At the hybrid DFT (HSE06) level, RbNaTl2Cl4 (P2/m) shows a theoretical minimum direct band gap of 4.14 eV, a theoretical band gap in the presence of spin-orbit coupling of 3.73 eV and a theoretical lowest direct bandgap including spin-orbit interaction of 3.93 eV.